| compound | space group | case | method | remark | ΔE_sub [eV] |
|---|---|---|---|---|---|
| HfSTe | P-3m1, No. 164 | Sb substituting for Te (SbTe), 1/8 substitution | r²SCAN | doubtful: it includes the strain energy of another functional's geometry | 1.5 |
| CrSbSe3 | Pnma | Ti substituting for Cr, 1 in 8 | r²SCAN | - | -1.0 |
| Sn₂Ge₃STe₄ | Cm, No. 8 | Bi substituting for Ge (BiGe) (6-fold site), 1/9 substitution | r²SCAN | - | 0.3 |
| PtCu3 | Pm-3m | Cd substituting for Pt, 1 in 8 | PET-MAD-S 1.6 (machine-learned potential) | - | 1.1 |
| Ti₂Ni₉Sb | P4/mmm, No. 123 | Si substituting for Sb (SiSb), 1/4 substitution | PET-MAD-S 1.6 (machine-learned potential) | - | -1.2 |
| HfNi₂Si₂ | I4/mmm, No. 139 | Sb substituting for Ni (SbNi), 1/10 substitution | r²SCAN | - | 4.4 |
| Na₂TlAs | P2₁/m, No. 11 | Pb substituting for Na (PbNa) (next to 4 As, 5 Na and 3 Tl), 1/24 substitution | PET-OMat-S (machine-learned potential) | - | 0.7 |
| Ag₇Al | Fm-3m, No. 225 | Sn substituting for Al (SnAl), 1/4 substitution | MACE-MPA-0 (machine-learned potential) | - | 0.0 |
| Mg₄Co | I4/m, No. 87 | Cd substituting for Mg (CdMg), 1/20 substitution | PET-MAD-S 1.6 (machine-learned potential) | - | -0.1 |
| ZrTi2H4 | Fd-3m | Hf substituting for Ti, 1 in 16 | HSE | doubtful: it includes the strain energy of another functional's geometry | 0.5 |
| HfPd₂In | P4/mmm, No. 123 | Mg substituting for In (MgIn), at a (001) biaxial strain of +1.6% (ordered structure's axes), site fraction 1/8 | SOGGA11 | doubtful: it includes the strain energy of another functional's geometry | -0.4 |
| Rb₃FeO₃ | C2/m, No. 12 | Mg substituting for Fe (MgFe), 1/6 substitution | GGA-PBEsol | - | -1.4 |
| LiFeSn₂O₆ | C2/c, No. 15 | Cd substituting for Fe (CdFe), 1/4 substitution | vdW-DF-cx | not the ground state; doubtful: it includes the strain energy of another functional's geometry | 0.9 |
| D03 Fe₃Ga | - | Au substituting for Fe (AuFe) (next to 4 Fe and 4 Ga), 1/24 substitution | GGA-PBEsol | - | 0.5 |
| Ti₅Ge | C2/m, No. 12 | Ta substituting for Ti (TaTi) (site 1 of 3), 1/30 substitution | r2SCAN+SOC | doubtful: it includes the strain energy of another functional's geometry | 0.5 |
| Sr₂LaTaO₆ | P2₁/c, No. 14 | Sc substituting for La (ScLa), 1/4 substitution | r2SCAN+D3(BJ) | - | -0.7 |